Mn2PtGe [P4/mmm] by r2SCAN → frequency of the lowest Γ-point optical mode (negative values denote imaginary frequencies) 100.2 cm⁻¹
MgLiCuSnS4 [I-4], +2% biaxial strain in the (001) plane by HSE06 → frequency of the lowest Γ-point optical mode (negative values denote imaginary frequencies) 84.44 cm⁻¹
YZnIn2 [P4/mmm] by PET-OMat-S (machine-learned potential) → frequency of the lowest Γ-point optical mode (negative values denote imaginary frequencies) 76.74 cm⁻¹
CdHg4Se3Te2 [Imm2], +1.6% biaxial strain in the (001) plane by PBEsol → frequency of the lowest Γ-point optical mode (negative values denote imaginary frequencies) 17.84 cm⁻¹
MoNb4CN4 [P3m1] by MACE-MPA-0 (machine-learned potential) → frequency of the lowest Γ-point optical mode (negative values denote imaginary frequencies) 77.31 cm⁻¹
Mo2Fe [P-3m1], at 2.5 GPa by r2SCAN → frequency of the lowest Γ-point optical mode (negative values denote imaginary frequencies) 152.4 cm⁻¹
OsSb4 [C2221] by PET-OMat-S (machine-learned potential) → frequency of the lowest Γ-point optical mode (negative values denote imaginary frequencies) 54.07 cm⁻¹
ordered Mg0.2Hg0.4Zn0.4Se [Imm2] by PBEsol → frequency of the lowest Γ-point optical mode (negative values denote imaginary frequencies) 15.66 cm⁻¹
ScRhAu2 [I4/mmm] by PET-OMat-S (machine-learned potential) → frequency of the lowest Γ-point optical mode (negative values denote imaginary frequencies) 76.88 cm⁻¹
ordered Ba0.5Sr0.5LuSe3 [Cm] by PBEsol → frequency of the lowest Γ-point optical mode (negative values denote imaginary frequencies) 47.42 cm⁻¹, mean electronic dielectric constant ε∞ 7.153, direction-averaged n(0) 2.675
HfV2C2 [R-3m] by PBEsol → frequency of the lowest Γ-point optical mode (negative values denote imaginary frequencies) 149.8 cm⁻¹
CsCl-type PdAl, [110], [001] shear strain component = +2.25% by PBEsol → frequency of the lowest Γ-point optical mode (negative values denote imaginary frequencies) 223.2 cm⁻¹